Task: estimate the DFT-LDA result for a (001) slab of barium indium germanide (Ba3In2Ge4) [C2/m] (film thickness 17.4 Å).
Answer: work function 3.82 eV

Task: estimate the HSE06 hybrid DFT result for a (11-20) surface slab of ScAuIn intermetallic (~9 Å thick, outermost In replaced by Ga).
Answer: work function 4.15 eV

Task: estimate the DFT-LDA result for Nb4GeC2Sb (11-20) [P-6m2] (film thickness 8.2 Å).
Answer: work function 4.28 eV

Q: What does r2SCAN+SOC give for a (001) slab of MoAl intermetallic [Fd-3m] (film thickness 7.7 Å)?
A: The work function is 4.07 eV.

Task: estimate the DFT (PBEsol) result for a (110) slab of tin platinum germanide (SnPtGe) [F-43m] (film thickness 6.6 Å).
Answer: work function 4.56 eV

Q: What does HISS+SOC give for the (100) surface of Pd2Al [Pnma] (5.4 Å film)?
A: The work function is 4.31 eV.

Q: What does BEEF-vdW give for the (100) surface of YSc2N3 [Pmmn] (4.9 Å film)?
A: The work function is 3.35 eV.

Task: estimate the DFT (PBEsol) result for a (101) slab of niobium ruthenium germanide (NbRu3Ge2) [P4/mmm] (film thickness 11.4 Å).
Answer: work function 4.58 eV